ωB97X-D3(BJ) gives the product complex of the gas-phase ligand exchange Co(tmeda)Cl2 + Al(CH3)3 → Co(tmeda)(CH3)Cl + Al(CH3)2Cl (quartet; tmeda: tetramethylethylenediamine) a Co-Cl bond length (bond that breaks during the reaction) of 2.98 Å, a cobalt-chlorine bond order from Mayer analysis for the bond that the reaction breaks of 0.15, an Al-C bond length (bond that breaks during the reaction) of 4.14 Å, an aluminum-carbon bond order from Mayer analysis for the bond that the reaction breaks of 0.00, a cobalt–carbon distance for the bond that the reaction forms of 1.99 Å and a Mayer bond order for the cobalt–carbon bond established in the course of the reaction of 1.03.
ωB97X-D3(BJ) gives the reactant complex of the gas-phase ligand exchange Co(tmeda)Cl2 + Zn(C2H5)2 → Co(tmeda)(C2H5)Cl + Zn(C2H5)Cl (quartet; tmeda: tetramethylethylenediamine) a Co-Cl bond length (bond that breaks during the reaction) of 2.22 Å, a cobalt-chlorine bond order from Mayer analysis for the bond that the reaction breaks of 0.80, a Zn-C bond length (bond that breaks during the reaction) of 1.98 Å, a zinc-carbon bond order from Mayer analysis for the bond that the reaction breaks of 0.91, a cobalt–carbon distance for the bond that the reaction forms of 3.42 Å and a Mayer bond order for the cobalt–carbon bond established in the course of the reaction of 0.04.